Calculated properties

Within r2SCAN with HSE06's shift, amorphous (ZrO2)0.61(SrO)0.39 (remark: a learned potential made the glass) is found to have a computed Tauc-plot optical bandgap of 5.29 eV and an optical constant n at 633 nm of 1.990.
Within r2SCAN with HSE06's shift, amorphous (ZrO2)0.89(TiO2)0.11 (remark: a learned potential made the glass) is found to have a computed Tauc-plot optical bandgap of 4.42 eV and an optical constant n at 633 nm of 2.232.
Within r2SCAN with HSE06's shift, amorphous Ge47Se53 (at.%) (remark: a learned potential made the glass; this method failed a lab check: Tauc gap, between like materials) is found to have a computed Tauc-plot optical bandgap of 0.990 eV.
amorphous (TiO2)0.627(ZnO)0.292(Ta2O5)0.081 was studied in r2SCAN with HSE06's shift (remark: a learned potential made the glass), where its computed Tauc-plot optical bandgap equals 4.16 eV and its optical constant n at 633 nm equals 2.262.
Within r2SCAN with HSE06's shift, amorphous Si0.87Sr0.07B0.06O1.312N0.392 (remark: a learned potential made the glass) is found to have a computed Tauc-plot optical bandgap of 5.50 eV and an optical constant n at 633 nm of 1.623.
Within r2SCAN with HSE06's shift, amorphous Ge10Sb22Se68 (at.%) (remark: a learned potential made the glass; this method failed a lab check: Tauc gap, between like materials) is found to have a computed Tauc-plot optical bandgap of 1.46 eV.
Within r2SCAN with HSE06's shift, amorphous Sb59Se41 (at.%) (remark: a learned potential made the glass; this method failed a lab check: Tauc gap, between like materials) is found to have a computed Tauc-plot optical bandgap of 0.526 eV.
Within r2SCAN with HSE06's shift, amorphous (SnO2)0.821(SiO2)0.154(In2O3)0.026 (remark: a learned potential made the glass) is found to have a computed Tauc-plot optical bandgap of 2.48 eV and an optical constant n at 633 nm of 1.995.
Within r2SCAN with HSE06's shift, amorphous Al65Zr27Hf8 oxide (remark: a learned potential made the glass) is found to have a computed Tauc-plot optical bandgap of 5.51 eV and an optical constant n at 633 nm of 1.877.
amorphous Hf0.9Al0.1O1.752N0.132 was studied in r2SCAN with HSE06's shift (remark: a learned potential made the glass), where its computed Tauc-plot optical bandgap equals 4.62 eV and its optical constant n at 633 nm equals 2.123.
Within r2SCAN with HSE06's shift, amorphous Ge8Se77S15 (remark: a learned potential made the glass; this method failed a lab check: Tauc gap, between like materials) is found to have a computed Tauc-plot optical bandgap of 1.62 eV.
amorphous Ge38Se40Te22 was studied in r2SCAN with HSE06's shift (remark: a learned potential made the glass; this method failed a lab check: Tauc gap, between like materials), where its computed Tauc-plot optical bandgap equals 0.871 eV.
Within r2SCAN with HSE06's shift, amorphous Si7As23Se70 (at.%) (remark: a learned potential made the glass; this method failed a lab check: Tauc gap, between like materials) is found to have a computed Tauc-plot optical bandgap of 1.66 eV.
amorphous Ca0.36Al0.34Si0.3O0.878N0.395 was studied in r2SCAN with HSE06's shift (remark: a learned potential made the glass), where its computed Tauc-plot optical bandgap equals 5.13 eV and its optical constant n at 633 nm equals 1.794.
Within r2SCAN with HSE06's shift, amorphous (SiO2)0.793(Li2O)0.149(ZnO)0.057 (remark: a learned potential made the glass) is found to have a computed Tauc-plot optical bandgap of 6.00 eV and an optical constant n at 633 nm of 1.516.
Within r2SCAN with HSE06's shift, amorphous Nb51Ti27Zr22 oxide (remark: a learned potential made the glass) is found to have a computed Tauc-plot optical bandgap of 4.12 eV and an optical constant n at 633 nm of 2.245.